Simulation summary

LuPb (I41/amd) | HSE06 | N(E) within ~0.2 eV of EF 0.253 states/eV per atom | mean magnitude of the group velocity on the Fermi surface 5.995 10⁵ m/s
Pt5Rh (Cmmm, No. 65) | r2SCAN | N(E) within ~0.2 eV of EF 1.779 states/eV per atom | G_VRH 71.21 GPa | E_Hill 196.5 GPa | νH 0.380 | longitudinal acoustic velocity (polycrystalline average) 4.305 km/s | speed of sound (shear waves, polycrystal) 1.894 km/s
Tl2AsBi (I-42d, No. 122) | MN15-L | N(E) within ~0.2 eV of EF 0.159 states/eV per atom
IrNi4Ag (P3m1) | HSE06 | N(E) within ~0.2 eV of EF 0.297 states/eV per atom | spin polarisation of the electronic states near the Fermi level -9.76 % | maximum local spin moment 1.215 μ_B
NiPtCo2 (Amm2, No. 38), (100) biaxial strain, ε∥ = -4.5%, ε⊥ = 0 | SOGGA (remark: doubtful: the average over energy may be far from the value at the Fermi level itself, and can even change the other way) | N(E) within ~0.2 eV of EF 0.964 states/eV per atom | spin polarisation of the electronic states near the Fermi level -59.33 %
AlPbRh4Sc2 (P4/mmm, No. 123) | PBEsol | N(E) within ~0.2 eV of EF 0.301 states/eV per atom | G_VRH 79.17 GPa | E_Hill 205.6 GPa | elastic stiffness coefficient c11 264.7 GPa | elastic stiffness coefficient c12 115.2 GPa | elastic stiffness coefficient c13 134.2 GPa
Fe3Cr (Pm-3n, No. 223) | LAK | N(E) within ~0.2 eV of EF 1.099 states/eV per atom | spin polarisation of the electronic states near the Fermi level 56.24 % | maximum local spin moment 2.870 μ_B
ReB3 (R-3m, No. 166), (0001) plane strained biaxially by +3% | PBEsol | N(E) within ~0.2 eV of EF 0.361 states/eV per atom | energy difference ΔE with respect to the unstrained lattice 24.06 meV/atom | mean in-plane normal stress in the tension-positive convention 13.67 GPa
Sc2TiCu (P4/mmm), -1% uniaxial strain along [001] | PBEsol | N(E) within ~0.2 eV of EF 1.113 states/eV per atom | mean magnitude of the group velocity on the Fermi surface 2.503 10⁵ m/s | energy difference ΔE with respect to the unstrained lattice 0.247 meV/atom | uniaxial stress (+ tensile, − compressive) -0.575 GPa
Ga3AgFe2 (P4/mmm, No. 123), cell parameters taken from Fe2AgAl3 | PBEsol | N(E) within ~0.2 eV of EF 0.789 states/eV per atom | spin polarisation of the electronic states near the Fermi level -53.95 % | maximum local spin moment 0.397 μ_B
Ru2CeAs2 (I4/mmm, No. 139), (001) plane strained biaxially by +2% | HSE06 | N(E) within ~0.2 eV of EF 0.282 states/eV per atom | spin polarisation of the electronic states near the Fermi level -0.25 % | maximum local spin moment 0.958 μ_B
PbSiGe2 (Amm2, No. 38), under uniaxial strain of +1.6% in the [100] direction | r2SCAN | N(E) within ~0.2 eV of EF 0.054 states/eV per atom | energy difference ΔE with respect to the unstrained lattice 1.813 meV/atom | uniaxial stress (+ tensile, − compressive) 1.403 GPa
Ru3ZrGe2Si2 (Pm, No. 6) | PBEsol | N(E) within ~0.2 eV of EF 0.599 states/eV per atom | G_VRH 30.42 GPa | E_Hill 86.19 GPa | νH 0.417 | longitudinal acoustic velocity (polycrystalline average) 5.010 km/s | speed of sound (shear waves, polycrystal) 1.895 km/s
ordered Cd0.8Hg0.2O (I4/m, No. 87) | PBEsol | N(E) within ~0.2 eV of EF 0.170 states/eV per atom
MnSrP2 (I4/mmm, No. 139), at 1.5 gigapascals | PBEsol | N(E) within ~0.2 eV of EF 0.933 states/eV per atom | maximum local spin moment 1.810 μ_B
Sn2Cd3RhLa3 (P-62m, No. 189), cell parameters taken from La3RhIn3Sn2 | r2SCAN | N(E) within ~0.2 eV of EF 0.597 states/eV per atom